Computed values

According to PBEsol+DMFT, GaIr2Ti (I4/mmm) has a largest paramagnetic-state d-shell local moment at long times of 0.000 μB, a maximum equal-time d-shell moment of 1.504 μB and a quasiparticle mass enhancement factor m*/mb of 1.041.
At the DFT (PBEsol) level, Mg5SbZn3S9 (P1) (close pair) shows a calculated width of the largest electronic gap close to EF of 0.905 eV and a calculated electronic gap between occupied and empty levels of 0.905 eV.